DFT results

Q: What does r2SCAN+rVV10 give for FeVSe4 (space group Cm)?
A: The modulus of elasticity in shear is 20.1 GPa, the Young modulus is 51.0 GPa, the Poisson's ratio is 0.27, the crystal density is 5.98 g/cm³, the B is 29.6 GPa and the universal elastic anisotropy (AU) is 5.3.

Task: estimate the r2SCAN+rVV10 result for CH4O2N2 (space group P2_12_12_1, orthorhombic).
Answer: modulus of elasticity in shear 11.5 GPa, Young modulus 30.8 GPa, Poisson's ratio 0.34, crystal density 1.77 g/cm³, B 31.2 GPa and universal elastic anisotropy (AU) 3.1